DFT results

Q: What does DFT-PBEsol give for PbGe3 (P-4m2, no. 115) (in the SnGe3 lattice)?
A: The G_VRH is 26.93 GPa, the isotropic Young's modulus in the Voigt–Reuss–Hill (VRH) scheme is 70.93 GPa, the single-crystal elastic constant C11 is 102.3 GPa, the single-crystal elastic constant C12 is 40.35 GPa, the single-crystal elastic constant C13 is 51.43 GPa and the single-crystal elastic constant C33 is 90.06 GPa.

Q: What does PET-OMat-S (machine-learned potential) give for Sc6Lu2CN (Fm-3m)?
A: The G_VRH is 29.32 GPa, the isotropic Young's modulus in the Voigt–Reuss–Hill (VRH) scheme is 78.13 GPa, the single-crystal elastic constant C11 is 106.9 GPa, the single-crystal elastic constant C12 is 63.14 GPa and the single-crystal elastic constant C44 is 35.67 GPa.

Q: What does MACE-MPA-0 (machine-learned potential) give for ZnRb4PAs (R3m, no. 160)?
A: The G_VRH is 5.41 GPa, the isotropic Young's modulus in the Voigt–Reuss–Hill (VRH) scheme is 14.40 GPa, the single-crystal elastic constant C11 is 23.30 GPa, the single-crystal elastic constant C12 is 9.89 GPa, the single-crystal elastic constant C13 is 7.50 GPa and the single-crystal elastic constant C33 is 32.01 GPa.

Task: estimate the DFT-PBE result for ordered Sn0.5Ge0.5O2 (Cmmm, no. 65).
Answer: G_VRH 98.71 GPa, isotropic Young's modulus in the Voigt–Reuss–Hill (VRH) scheme 252.0 GPa, Hill-averaged Poisson ratio 0.277, v_L (polycrystal) 7.104 km/s and shear sound speed (polycrystalline) 3.948 km/s

Q: What does DFT (r2SCAN) give for AlGaIn4N6 (P3m1, no. 156)?
A: The G_VRH is 66.29 GPa, the isotropic Young's modulus in the Voigt–Reuss–Hill (VRH) scheme is 174.1 GPa, the single-crystal elastic constant C11 is 245.2 GPa, the single-crystal elastic constant C12 is 109.8 GPa and the single-crystal elastic constant C13 is 100.1 GPa.

Q: What does PET-MAD-S 1.6 (machine-learned potential) give for La5N4Sb (C2/m, no. 12)?
A: The G_VRH is 39.35 GPa and the isotropic Young's modulus in the Voigt–Reuss–Hill (VRH) scheme is 99.91 GPa.

Q: What does GFN1-xTB (tight binding) give for ordered AlP0.8As0.2 (I-4, no. 82)?
A: The G_VRH is 36.59 GPa, the isotropic Young's modulus in the Voigt–Reuss–Hill (VRH) scheme is 93.40 GPa, the single-crystal elastic constant C11 is 110.0 GPa, the single-crystal elastic constant C12 is 45.07 GPa, the single-crystal elastic constant C13 is 53.59 GPa and the single-crystal elastic constant C33 is 101.8 GPa.

Q: What does SevenNet-l3i5 (machine-learned potential) give for SnHfGe2O8 (I-4, no. 82)?
A: The G_VRH is 63.97 GPa, the isotropic Young's modulus in the Voigt–Reuss–Hill (VRH) scheme is 172.9 GPa, the single-crystal elastic constant C11 is 361.3 GPa, the single-crystal elastic constant C12 is 169.3 GPa, the single-crystal elastic constant C13 is 125.4 GPa and the single-crystal elastic constant C33 is 238.2 GPa.